Calculations on NOCl (space group P21/c) with BSE on r2SCAN yield a linear dichroism at the N 1s absorption edge of 14.81 Mb and a redshift of the first nitrogen K-edge peak from the conduction band onset by the Bethe-Salpeter equation of 4.6 eV.
With BSE on r2SCAN, we obtain for Li5NCl2 (space group R-3m) a linear dichroism at the N 1s absorption edge of 3.98 Mb and a redshift of the first nitrogen K-edge peak from the conduction band onset by the Bethe-Salpeter equation of 0.4 eV.
With BSE on r2SCAN, we obtain for Th3P2N2 (space group R-3m) a linear dichroism at the N 1s absorption edge of 0.67 Mb and a redshift of the first nitrogen K-edge peak from the conduction band onset by the Bethe-Salpeter equation of -1.1 eV.
With BSE on r2SCAN, we obtain for LaZn2PN4 (space group I-42m) a linear dichroism at the N 1s absorption edge of 1.27 Mb and a redshift of the first nitrogen K-edge peak from the conduction band onset by the Bethe-Salpeter equation of -0.2 eV.
Calculations on ZnCN2 (space group I-42d) with BSE on r2SCAN yield a linear dichroism at the N 1s absorption edge of 4.48 Mb and a redshift of the first nitrogen K-edge peak from the conduction band onset by the Bethe-Salpeter equation of 2.0 eV.
With BSE on r2SCAN, we obtain for NaLi3(NH2)4 (space group I-4) a linear dichroism at the N 1s absorption edge of 2.37 Mb and a redshift of the first nitrogen K-edge peak from the conduction band onset by the Bethe-Salpeter equation of 2.2 eV.
Calculations on Zn2InPN4 (space group I-4) with BSE on r2SCAN yield a linear dichroism at the N 1s absorption edge of 0.44 Mb and a redshift of the first nitrogen K-edge peak from the conduction band onset by the Bethe-Salpeter equation of -1.7 eV.
Calculations on cristobalite-type PON (space group I212121) with BSE on r2SCAN yield a linear dichroism at the N 1s absorption edge of 5.42 Mb and a redshift of the first nitrogen K-edge peak from the conduction band onset by the Bethe-Salpeter equation of 1.8 eV.
With BSE on r2SCAN, we obtain for Na3WN3 (space group Cc) a linear dichroism at the N 1s absorption edge of 5.18 Mb and a redshift of the first nitrogen K-edge peak from the conduction band onset by the Bethe-Salpeter equation of 0.7 eV.
With BSE on r2SCAN, we obtain for wurtzite-derived Mg2SbN3 a linear dichroism at the N 1s absorption edge of 2.54 Mb and a redshift of the first nitrogen K-edge peak from the conduction band onset by the Bethe-Salpeter equation of 0.3 eV.